Calculated properties

Calculations on ordered Sn0.5Ge0.5Te [Cm, no. 8] with rev-vdW-DF2 yield a ρ of 6.18 g/cm^3 and an E_hull (compound itself excluded from the hull) of 11 meV per atom.
Calculations on ScNiAs [F-43m, no. 216] with r2SCAN yield a ρ of 6.10 g/cm^3, an E_hull (compound itself excluded from the hull) of 7 meV per atom and an E_coh per atom of 4.93 eV atom⁻¹.
Calculations on Cs2Zn3N2S [P1] with r2SCAN yield a ρ of 4.24 g/cm^3, an E_hull (compound itself excluded from the hull) of 58 meV per atom and an E_coh per atom of 2.71 eV atom⁻¹.
With r2SCAN, we obtain for ZnTa2O6 [Pbcn, no. 60] a ρ of 8.53 g/cm^3, an E_hull (compound itself excluded from the hull) of -17 meV per atom and an E_coh per atom of 6.62 eV atom⁻¹.
With r2SCAN+U+rVV10, we obtain for FeTiF8 [Pmn2_1, no. 31] a ρ of 3.48 g/cm^3 and an E_hull (compound itself excluded from the hull) of 35 meV per atom.
With r2SCAN, we obtain for AgBS3 [P21/c] a ρ of 3.62 g/cm^3 and an E_coh per atom of 3.88 eV atom⁻¹.
Calculations on La5Pt2In4 [Pbam, no. 55] with r2SCAN yield a ρ of 8.34 g/cm^3, an E_hull (compound itself excluded from the hull) of -1 meV per atom, an E_coh per atom of 4.61 eV atom⁻¹ and a DOS at the Fermi level of 0.64 per eV per atom.
Calculations on Ca6Nb2S11 [P-3] with r2SCAN yield a ρ of 2.39 g/cm^3, an E_hull (compound itself excluded from the hull) of 132 meV per atom and an E_coh per atom of 4.85 eV atom⁻¹.